DFT results

formula	space group	case	method	remark	ΔE_f [eV]
In7GaP6As2	Pm	neutral In-on-As antisite (next to 4 In), 32-atom cell, from the pure elements	HSE	doubtful: it includes the strain energy of another functional's geometry	2.74
dinickel germanide (Ni₂Ge)	#189	V_Ge⁰ center (site 1 of 2), 27-atom cell, Ge-rich	r²SCAN	-	2.43
Pd₂Sc₂Ge₃	#11	V_Sc⁰ center (12-fold site), 28-atom cell, from the pure elements	PET-MAD-S 1.6 (machine-learned potential)	-	2.93
LaYSc6	P-6m2	neutral Y interstitial, 24-atom cell, from the pure elements	GGA-PBEsol	-	1.53
AlCr₂VB₄	#47	Vac_Al⁰ center, 32-atom cell, from the pure elements	r²SCAN	-	3.40
RuMnV₆	#38	neutral vanadium-on-manganese antisite, 32-atom cell, from the pure elements	MACE-MPA-0 (machine-learned potential)	-	0.27
Sn₃SrBa₄O₁₂	#229	V_Sn⁰ center, 40-atom cell, from the pure elements	HSE	doubtful: it includes the strain energy of another functional's geometry	14.25
Pt₅RhTa₆	#71	Pt_Ta⁰ center (next to 6 Pt, 2 Rh and 4 Ta), 36-atom cell, from the pure elements	HSE	doubtful: it includes the strain energy of another functional's geometry	0.27
NiPd₃S₄	#84	V_Ni⁰ center, 32-atom cell, from the pure elements	optPBE-vdW	doubtful: it includes the strain energy of another functional's geometry	2.14
TiNi7	P-6m2	neutral He interstitial, 24-atom cell, Ni-rich	BEEF-vdW	doubtful: it includes the strain energy of another functional's geometry	5.11
Co₆MnP₄	#187	V_P⁰ center (6-fold site), 33-atom cell, from the pure elements	PET-OMat-S (machine-learned potential)	-	3.07
Al₂Zn₉Y₃	#12	V_Zn⁰ center (8-fold site), 28-atom cell, from the pure elements	PET-MAD-S 1.6 (machine-learned potential)	-	1.57
AlNb₂HfC₂	#194	V_Hf⁰ center, 48-atom cell, from the pure elements	r²SCAN	-	6.24
AuPt₉Nb₂	#123	V_Pt⁰ center (site 1 of 4), 24-atom cell, from the pure elements	r2SCAN+SOC	doubtful: it includes the strain energy of another functional's geometry	1.09
AuK₂Br₄	#123	V_Au⁰ center, 28-atom cell, from the pure elements	r2SCAN+D3(BJ)	-	0.36
Zr2AuZn	P4/mmm	neutral Au-on-Zn antisite, 32-atom cell, from the pure elements	HSE	doubtful: it includes the strain energy of another functional's geometry	-0.30
ytterbium diboride (YbB₂)	#191	Heᵢ⁰ center, 54-atom cell, B-rich	GGA-PBEsol	-	2.62
Al₃As₂Sb	#6	V_As⁰ center (site 1 of 4), 48-atom cell, from the pure elements	MS-PBEl	doubtful: it includes the strain energy of another functional's geometry	3.78
Y3NiIn3Si2	P31m	neutral Y-on-In antisite, 27-atom cell, from the pure elements	PET-OMAD-S (machine-learned potential)	-	0.15
Ti₃NbO₈	#8	V_O⁰ center (site 3 of 8), 36-atom cell, from the pure elements	GGA-PBEsol	-	5.37
La₄Te₂SeS	#10	V_La⁰ center (next to 1 S, 2 Se and 3 Te), 32-atom cell, from the pure elements	SevenNet-0 (machine-learned potential)	-	1.34
Hf₆Si₂P	#157	V_Si⁰ center, 54-atom cell, from the pure elements	GGA-PBEsol	-	3.98
IrTiO₄	#31	Ir_Ti⁰ center, 48-atom cell, from the pure elements	PET-MAD-S 1.6 (machine-learned potential)	-	7.22
SnCdSiO₅	#15	Si_Sn⁰ center, 48-atom cell, from the pure elements	PET-OMat-S (machine-learned potential)	-	-2.07